DFT results

We ran GGA-PBE on lanthanum thallium bromide (La₅Tl₃Br) in P6₃/mcm and found that its calculated energy band gap is 0.00 eV.